First-principles data

With r2SCAN+rVV10, we obtain for a surface O atom (bonded to Si, and to Mo of the adsorbate; level with the adsorbate-free surface's top heavy atom) beside the adsorbed product of the step O-H* + O-MoCl4* → (O)2MoCl3* + HCl (earlier: MoCl5 binds at O-H and loses Cl as HCl) on a-SiO2 functionalized with OH at 4.1 groups/nm² (adsorbed at a surface density of 0.69 × 10¹⁴ per cm²) (remark: one small patch, and a learned potential made the glass; the surface is metastable, as it has a lower form; the product may have lower forms) an internuclear distance of the oxygen-silicon bond of 1.67 Å and a r(O_surf–Mo_ads) of 1.78 Å.